Compound & Symmetry & Case & Method & Remark & Result \\
\hline
α′-Ag3In & Pm-3m & biaxially strained by -1% in the (001) plane & GGA-PBEsol & doubtful: the k-mesh, or the interpolation on it, may be too coarse & density 10.24 g/cm³; longest distance from In to its first shell of neighbours 2.946 Å; strain normal to the (001) plane 2.213 % \\
half-Heusler ScNiSb & - & biaxially strained by +2.25% in the (001) plane & GGA-PBEsol & - & density 6.593 g/cm³; mean distance to the nearest neighbour 2.642 Å; shortest distance from Ni to its first shell of neighbours 2.642 Å; longest distance from Ni to its first shell of neighbours 2.642 Å; strain normal to the (001) plane -1.225 % \\